Simulation summary

1. SrZnSi (P6_3/mmc), neutral C_i center, 24-atom supercell, referenced to the pure elements: AM05 (remark: doubtful: it includes the strain energy of another functional's geometry) energy of formation 2.45 eV
2. Hf6PtSn (Pm-3), neutral Hf_Pt center, 32-atom supercell, referenced to the pure elements: MACE-MPA-0 (machine-learned potential) energy of formation 2.68 eV